Calculated properties

| Crystal | Symmetry | Case | Theory | Remark | Result |
|---|---|---|---|---|---|
| inverse spinel Zn₂SnO₄ | P4₁22 | Pd interstitial | G0W0 from r²SCAN + r²SCAN relaxation energies | a lower state may be missing; less sure for a partly filled d or f shell; an unsure finite-size correction; the host's gap may be too narrow; not converged with the cell's size; not checked against measurements | transition level above valence band (+4/+3) 0.87 eV |
| amorphous In-Ga mixed oxide with a molar In-to-Ga ratio of 1:2 | - | In atom (bonded to 4 O and 1 H; to 5 O without the defect; 1.87 Å from the defect) at interstitial H (charge -1; as H on metal; nearest metals Ga at 1.6 Å, In at 1.9 Å, Ga at 2.9 Å, Ga at 3.3 Å and In at 3.6 Å) | DFT (r2SCAN) | such values missed their lab check, which had only other elements; a learned potential made the glass; usually not the lowest form at this charge | quadrupole coupling C_Q of ¹¹⁵In 213 MHz; field-gradient asymmetry η 0.76 |
| breakup of surface-bound CH₂CCHCCH into an adsorbed CH₂CCHCC fragment and one hydrogen adatom on the scandium/silicon-terminated (010) face of ScSi (c the shortest axis, b the longest) | - | - | harmonic transition-state theory on r²SCAN+rVV10//rev-vdW-DF2 | the same calculation in rev-vdW-DF2 missed its lab check on barriers | log10 of the forward rate constant in s⁻¹ (200 °C) -1.8; log10 of the forward rate constant in s⁻¹ (300 °C) 0.9; log10 of the forward rate constant in s⁻¹ (400 °C) 2.9; log10 of the backward rate constant in s⁻¹ (300 °C, per site at unit coverages) 3.7; log10 of the reaction probability per collision from the gas (300 °C) 0.0 |
| protolytic elimination of HCl from SiCl₄ + CH₃C(O)OH to form SiCl₃OC(CH₃)(O) in the gas phase | - | - | CCSD(T)//ωB97X-D3(BJ) | - | reaction enthalpy at 298 K -6.9 kJ/mol |
| CoAl | Pm3̄m | cobalt atoms randomly occupying aluminum lattice sites, defect site fraction 2.8/100 overall, 6% on Al sites, spin-polarized with FM initial guess | DFT (PBEsol) | - | root-mean-square displacement of the atoms from their lattice sites 0.02 Å; largest principal strain against the perfect crystal at equal volume (in any cell, uncertain by up to 2 points) 0.1 % |
| amorphous In-Zn mixed oxide with a molar In-to-Zn ratio of 1:1 | - | O atom (bonded to 3 In and 1 Zn; 3.57 Å from the defect) at interstitial H (charge +1; as a hydroxyl; nearest metals Zn at 2.5 Å, Zn at 2.5 Å, In at 2.7 Å, In at 3.0 Å and In at 3.0 Å) | DFT (r2SCAN) | such values missed their lab check; a learned potential made the glass | quadrupole coupling C_Q of ¹⁷O 2.96 MHz; field-gradient asymmetry η 0.73 |
| monoclinic Ga₂O₃ | - | Zn replacing Ga paired with an O vacancy, charge 0, spin 1/2, on the O site with 3 Ga at a mean 1.91 Å and the Ga site with 6 O at a mean 2.00 Å, about C1 symmetry, nucleus: O with 4 Ga at 1.88 to 2.07 Å, 1.88 Å from the atom with the most spin | r²SCAN on HSE06 geometries | this charge is never the stable one; in a test radical the isotropic part was over 25% off the all-electron value | isotropic ¹⁷O hyperfine coupling a -37.5 MHz; axial ¹⁷O hyperfine coupling b (A∥ = a + 2b) -6.61 MHz |
| a 4-atom Ru cluster on α-cristobalite SiO2(101) with 4.9 Cl per nm² | - | lowest form found, unreacted with the surface | rev-vdW-DF2 | the same calculation in r2SCAN+rVV10 missed its lab check; may include a change of the surface itself; rests on an intact structure that is metastable against reacting with the surface | binding energy per atom against isolated adatoms (positive if bound) 2.35 eV; energy to detach one atom as an isolated adatom 4.02 eV; energy per atom relative to the bulk metal 3.70 eV; binding energy per atom against free atoms (positive if bound) 3.46 eV; energy to split into adsorbed clusters of 2 and 2 atoms 5.02 eV |
| amorphous SiO2 between Mo(110) electrodes with 1.8 more O per nm² | - | O atom (bonded to 1 Si at 1.57 Å and 1 La at 2.24 Å with an angle of 120°; bonded to the added La; 3.5 Å into the amorphous SiO2 from the electrode's outer plane) at La on Si's site (3.9 Å into the amorphous SiO2 from the electrode's outer plane) in a stack | PBEsol ΔSCF on r²SCAN geometries | atoms' shifts narrowly missed their lab check; one small model of the interface; the stack has a lower, rebuilt form; includes a wider rearrangement of the stack; atoms move off their sites; the oxide's binding energies are probably too high | core-level O 1s binding energy (from the Fermi level, calibrated to one measured line) 529.86 eV |
| TiSi₂ | Cmcm | self-supporting film (orientation (110), thickness 1.14 nm), 20 atomic planes, both surfaces truncated at the Si plane 0.40 Å above the next Si plane, current in the [001] direction at 300 K | RPBE on rescaled r²SCAN geometries | not checked against measurements | ballistic conductance per width (Fermi level shifted by -0.2 eV) 5.24 G₀/nm; ballistic conductance per width (Fermi level shifted by -0.1 eV) 4.44 G₀/nm; ballistic conductance per width (Fermi level shifted by +0.1 eV) 3.68 G₀/nm; ballistic conductance per width (Fermi level shifted by +0.2 eV) 3.78 G₀/nm |
| amorphous Ga-Zn mixed oxide with a molar Ga-to-Zn ratio of 5:1 | - | Ga atom (with a share of the trapped electrons; neighbours O at 1.88, 1.94 and 2.08 Å; nearest metal Ga at 2.38 Å; 4.11 Å from the defect) at interstitial H (charge -1; as a hydroxyl; nearest metals Ga at 2.4 Å, Ga at 2.5 Å, Ga at 2.9 Å, Ga at 3.0 Å and Ga at 3.2 Å) | LAK ΔSCF on r²SCAN geometries | not checked against measurements; a learned potential made the glass; metals trap two of the electrons; includes a lasting rearrangement of the glass; without the cell's charged background, about 0.2 eV higher per unit of positive charge | core-level Ga 2p binding-energy shift (relative to its element's mean in the defect-free film) -0.52 eV |
| rutile SnO2 | P42/mnm | Si on Sn's site, charge 0, D2h symmetry | PBEsol at r²SCAN's lattice | - | mean distance from Si to 6 O neighbours (for the defect's Si) 1.855 Å |